Ta₃Nb₂Rh (space group P4/mmm), biaxially strained by +0.75% in the (001) plane by r2SCAN meta-GGA => strain along the (001) plane normal -0.758 %
Pd₇Al (space group I4/mmm), biaxially strained by +1.6% in the (001) plane by r2SCAN meta-GGA => strain along the (001) plane normal -2.428 %
FeSi₅ (space group I4/mcm), biaxially strained by -2% in the (001) plane by r2SCAN meta-GGA => strain along the (001) plane normal 0.832 %
YAu4Ag2 (space group I4/mmm), +2% biaxial strain in the (001) plane by r2SCAN meta-GGA => strain along the (001) plane normal -1.740 %
LaAgIn₅ (space group P4/mmm), biaxially strained by -0.75% in the (001) plane by r2SCAN meta-GGA => strain along the (001) plane normal 0.857 %
BeHg₄Te₅ (space group I-4), biaxially strained by +2.4% in the (001) plane by r2SCAN meta-GGA => strain along the (001) plane normal -3.020 %
stannite copper cadmium germanium selenide (space group I-42m), biaxially strained by +2% in the (001) plane by r2SCAN meta-GGA => strain along the (001) plane normal -2.696 %
MoNi₅Al₄ (space group P4/mmm), biaxially strained by +0.5% in the (001) plane by r2SCAN meta-GGA => strain along the (001) plane normal -0.714 %
KAu2P (space group I-42d), +1.5% biaxial strain in the (001) plane by r2SCAN meta-GGA => strain along the (001) plane normal -1.076 %
Pr₂Zr₂O₅S₂ (space group I4/mmm), biaxially strained by -3% in the (001) plane by DFT (PBEsol) => strain along the (001) plane normal 3.039 %
L10 CoPt (space group P4/mmm), -0.75% biaxial strain in the (001) plane by DFT (PBEsol) => strain along the (001) plane normal 0.771 %
AgCuZnGeTe₄ (space group I-4), biaxially strained by -1% in the (001) plane by r2SCAN meta-GGA => strain along the (001) plane normal 1.222 %